At the r2SCAN+rVV10 level, a Pca2_1 Hf$_{0.5}$Zr$_{0.5}$O$_{2}$ (011) slab in vacuum (8 cation layers) (polar c axis, layer-by-layer Hf/Zr ordering, 1 adsorbed HF per face per 37 Å² surface unit cell) (remark: not checked against measurements; it may have no barrier to the lower form; only metastable) shows a change from the bulk in the spacing between cation layers 1 and 2 (counted from the polarization's positive face) of -17.3 %, a change from the bulk in the spacing between cation layers 2 and 3 (counted from the polarization's positive face) of 10.1 %, a change from the bulk in the spacing between cation layers 3 and 4 (counted from the polarization's positive face) of -3.4 %, a change from the bulk in the spacing between cation layers 4 and 5 (counted from the polarization's positive face) of 6.1 %, a change from the bulk in the spacing between cation layers 5 and 6 (counted from the polarization's positive face) of -5.9 % and a change from the bulk in the spacing between cation layers 6 and 7 (counted from the polarization's positive face) of 8.2 %.

At the r2SCAN+rVV10 level, a Pca2_1 ZrO$_{2}$ (011) slab in vacuum (8 cation layers) (c as the polar axis, uptake of 1 HCl per surface in a 38 Å² cell) (remark: not checked against measurements; it may have no barrier to the lower form; only metastable) shows a change from the bulk in the spacing between cation layers 1 and 2 (counted from the polarization's positive face) of -17.9 %, a change from the bulk in the spacing between cation layers 2 and 3 (counted from the polarization's positive face) of 10.5 %, a change from the bulk in the spacing between cation layers 3 and 4 (counted from the polarization's positive face) of -3.3 %, a change from the bulk in the spacing between cation layers 4 and 5 (counted from the polarization's positive face) of 5.3 %, a change from the bulk in the spacing between cation layers 5 and 6 (counted from the polarization's positive face) of -4.8 % and a change from the bulk in the spacing between cation layers 6 and 7 (counted from the polarization's positive face) of 7.8 %.

At the r2SCAN+rVV10 level, a substrate-free HfO$_{2}$ film 8 cation layers thick, cut parallel to the (100) plane of the tetragonal P42/nmc crystal (nitrogen incorporated at both surfaces, 1 × (2 N replacing 3 O) per side in each 37 Å² surface cell, axes of the 3.6 × 3.6 × 5.2 Å cell) (remark: not checked against measurements; it may have no barrier to the lower form; only metastable) shows a change from the bulk in the spacing between cation layers 1 and 2 (counted from the surface, mean of both faces) of -8.6 %, a change from the bulk in the spacing between cation layers 2 and 3 (counted from the surface, mean of both faces) of -5.0 %, a change from the bulk in the spacing between cation layers 3 and 4 (counted from the surface, mean of both faces) of 6.9 % and a change from the bulk in the spacing between cation layers 4 and 5 (counted from the surface, mean of both faces) of -5.7 %.